Within r2SCAN, a vacancy–H defect pair (Vac(W)–Hᵢ) in 2H-tungsten diselenide (P6₃/mmc) (2H polytype, experimental lattice constants, charge state +1) (remark: the ground state's spin is unsure) is found to have a QTAIM charge of a single Se atom 0.6 Å away from the defect centre of -0.15 e, a q_Bader(W) averaged over 2 atoms 2.6 Å from the defect center of 1.15 e, a QTAIM charge of a single Se atom 2.8 Å away from the defect centre of -0.41 e, a q_Bader(Se) averaged over 2 atoms 2.9 Å from the defect center of -0.46 e, a QTAIM charge of a single Se atom 3.3 Å away from the defect centre of -0.53 e and a q_Bader(Se) averaged over 2 atoms 3.7 Å from the defect center of -0.53 e.